Al5GaSe4S2, sheet
functional: PBE0@PBE
remark: doubtful
ionization potential: 6.94 eV

Zn3InGaO6 (space group R3m), Sn substituting for In, 1 in 4
functional: DFT (PBE)
calculated widest gap near the Fermi level: 0.808 eV
calculated gap between filled and empty levels: 0.000 eV
experimental value: Zn3InGaO6 (amorphous): optical gap 2.95 eV (298 K, nominal target composition, film Zn content differs, Tauc plot)